Computed values

Formula, Symmetry, Case, Functional, Remark, Result
MoPt3Ni3, "P63/m, #176", -, SevenNet-l3i5 (machine-learned potential), -, "elastic tensor component C44 14.66 GPa; VRH Poisson's ratio 0.417; polycrystalline longitudinal sound velocity 3.602 km s⁻¹; speed of sound (shear waves, polycrystal) 1.360 km s⁻¹; elastic Debye temperature θD 192.2 K"
YGa2AlN4, "Pmm2, #25", "neutral Y on the Ga site (Y_{Ga}), 32-atom cell, from the pure elements", PBEsol, -, defect formation enthalpy ΔHf -1.55 eV
HfNi4Au, F-43m, "neutral Au-on-Ni antisite, 24-atom cell", HISS, -, average DOS within approximately ±0.4 eV of the Fermi level 0.394 states/eV per atom
Ti7AgC8, Fmmm, close pair, r²SCAN, -, d_min(Ag–Ag) 3.123 Å
Zr2WTiTe8, "P-1, #2", "Ta at the Zr position (Ta_{Zr}), 1 in 6", rVV10, -, substitution energy 1.52 eV
(100)-oriented Ca6Mg5Al surface, "Immm, #71", 8.2 Å film, HSE06, -, average DOS within approximately ±0.2 eV of the Fermi level 0.649 states/eV per atom
Al5P2Sb3, R3m, "(11-20) surface, 4.2 Å film", HSE06, -, IP 5.93 eV
(0001)-oriented rhombohedral Ni3S2 surface, -, 9.3 Å film, PBEsol, -, average DOS within approximately ±0.2 eV of the Fermi level 0.873 states/eV per atom
(100)-oriented HfTa2N surface, "P4/nmm, #129", 4.9 Å film, PBEsol, -, work function φ 3.62 eV
NbMoPtAl5, "Pmm2, #25", -, r²SCAN, -, lattice constant a 3.698 Å; lattice parameter b 3.781 Å; c 8.740 Å; mass per unit volume 7.050 g cm⁻³; avg. NN distance rNN 2.653 Å; mean separation ⟨d⟩ between molybdenum and its 12 closest neighbors 2.785 Å
SnGe2, "Pmm2, #25", "In at the Sn position (In_{Sn}) (site 2 of 4), 1 in 8", r²SCAN, -, substitution energy 0.00 eV
CuAuLi8, "I41/a, #88", -, optB86b-vdW, doubtful: it includes the strain energy of another functional's geometry, enthalpy of formation -0.15 eV/atom
NbW3CN3, P-6m2, "Mo substituting for W, 1 in 9", PBEsol, -, substitution energy -0.32 eV
Cu3Sn, "P63/mmc, #194", "Al at the Cu position (Al_{Cu}), 1 in 18", r²SCAN, -, lattice constant a 5.569 Å; c 4.254 Å; avg. dopant–NN distance (12 neighbors) 2.734 Å; change in average atomic volume 1.569 %
TaPd2Zn, P4/mmm, -, PET-OMat-S (machine-learned potential), without LO-TO splitting, highest Γ-point phonon frequency 201 cm⁻¹
L12 NbRu3, -, "Pb at the Nb position (Pb_{Nb}), 1 in 8", r2SCAN-L, -, average DOS within approximately ±0.4 eV of the Fermi level 1.154 states/eV per atom
Hg3As2Cl2, "P-1, #2", "neutral vacant As site (Va_{As}), 35-atom cell, from the pure elements", r2SCAN+D3(BJ), -, defect formation enthalpy ΔHf 1.30 eV
W2Cr2CN3, P-6m2, "Si substituting for C, 1 in 4", HSE06, -, substitution energy 0.56 eV
U2PN2, "P-3m1, #164", -, r²SCAN, -, total magnetic moment per atom 0.60 μB per atom
(010)-oriented TiFeSi surface, "Pnma, #62", 3.9 Å film, PBEsol, -, work function φ 4.45 eV
ordered YSc1.5In0.5N3, "P3m1, #156", "O at the N position (O_{N}) (site 2 of 6), 1 in 18", PBEsol, -, calculated largest spacing between adjacent energy levels near the Fermi level 0.429 eV; calculated energy separation between the highest filled and lowest empty states 0.000 eV
(10-10)-oriented TaIrRh surface, "P63/mmc, #194", 15.2 Å film, vdW-DF2, -, work function φ 3.94 eV
HfTiSnS6, "Cm, #8", "2D sheet, 2 layers", r2SCAN+D3(BJ), -, calculated Eg 0.95 eV
(11-20)-oriented RbGaSbH surface, "P3m1, #156", 10.9 Å film, HISS, -, calculated Eg^dir 2.383 eV
ordered Rb0.5Li0.5HBr2, "I222, #23", -, PET-MAD-S 1.6 (machine-learned potential), -, bulk modulus B 12 GPa
Al6N4AsP, Cm, -, MACE-MPA-0 (machine-learned potential), -, bulk modulus B 143 GPa
Cs2LiIrBr6, "P-3m1, #164", "Te at the Br position (Te_{Br}), 1 in 18", PBEsol, -, substitution energy 2.19 eV
Hf2CSe MAX phase, -, "neutral vacant Hf site (Va_{Hf}), 32-atom cell", r²SCAN, -, mean radial displacement of the defect's first coordination shell (positive outward) 0.115 Å; maximum host-atom displacement 0.115 Å
Co7Ag3, "Amm2, #38", -, PBEsol, -, average DOS within approximately ±0.4 eV of the Fermi level 0.975 states/eV per atom; spin polarisation in the vicinity of the Fermi level -63.59 %; maximum spin magnetic moment on a single atom 1.676 μ_B
AgInSSe, "I212121, #24", "Zr at the In position (Zr_{In}), 1 in 8", HSE06, -, calculated largest spacing between adjacent energy levels near the Fermi level 1.400 eV; calculated energy separation between the highest filled and lowest empty states 0.000 eV
HfV2B6, P6/mmm, "(10-10) surface, 13.7 Å film", r²SCAN, -, specific surface energy 3.43 J/m²
LiN3, R-3m, "O substituting for N (1-fold site), 1 in 24", PBEsol+D3(BJ), doubtful: the cell's symmetry or starting geometry may have kept it from a lower structure, maximum spin magnetic moment on a single atom 0.191 μ_B